Calculated properties

DFT-r2SCAN run on RbCrSe2 in R3m, neutral Se vacancy (site 1 of 2), 28-atom cell, from the pure elements finished: E_form = 3.01 eV
MS0 run on kesterite-type Cu₂ZnGeS₄, Sc_Cu (site 1 of 2), 1 in every 8 substituted (remark: doubtful: the moment doesn't fit the electron count, so bands are partly filled on this k-mesh) finished: total spin magnetic moment of the cell = 0.518 Bohr magnetons, largest local spin magnetic moment μ_spin = 0.243 Bohr magnetons